O1-CoO2 (P-3m1) was studied in r²SCAN+rVV10//rev-vdW-DF2 (remark: has imaginary modes; open d shells are described poorly without a U; only collinear orders in a small cell were searched), where its net magnetic moment per f.u. equals 0.00 μB and its largest local moment equals 0.94 μB.
monoclinic W17O47 (#10) was studied in r²SCAN+rVV10//rev-vdW-DF2 (remark: open d shells are described poorly without a U; only collinear orders in a small cell were searched), where its net magnetic moment per f.u. equals 1.85 μB and its largest local moment equals 0.41 μB.
Within r²SCAN+rVV10//rev-vdW-DF2, rhombohedral ZrBr2 (#148) (remark: has imaginary modes; open d shells are described poorly without a U; only collinear orders in a small cell were searched) is found to have a net magnetic moment per f.u. of 0.33 μB and a largest local moment of 0.43 μB.
rhombohedral NiF3 (#148) was studied in r²SCAN+rVV10//rev-vdW-DF2 (remark: open d shells are described poorly without a U; only collinear orders in a small cell were searched), where its net magnetic moment per f.u. equals 1 μB and its largest local moment equals 1.43 μB.